First-principles data

At the WC level, a freestanding sheet of Hf2 S5 Se1 Ti1 (with the lattice vectors of Hf₂ZrS₅Se) shows an ionization potential of 6.14 eV.